Compound	Space group	Functional	Result
ordered K0.5Na0.5AgCl2	Cmmm, No. 65	r2SCAN, of the electrons alone	optical index n 1.841; birefringence 0.011
N2NaRe	P21/m, No. 11	r²SCAN	cell volume per atom 10.8 Å3/atom
plutonium trichloride (PuCl3)	P63/m, No. 176	LDA	attenuation length at a wavelength of 30.4 nm from time-dependent DFT 37.3 nm; attenuation length at a wavelength of 58.4 nm from time-dependent DFT 10.6 nm; TDDFT reflectance at 30.4 nm 0.63 %; TDDFT reflectance at 58.4 nm 7.0 %; attenuation length at λ = 30.4 nm normalized to its value at λ = 58.4 nm 3.5
O10P2TiW	P1, No. 1	DD-r2SCANH with spin-orbit coupling	calculated electronic band gap 4.90 eV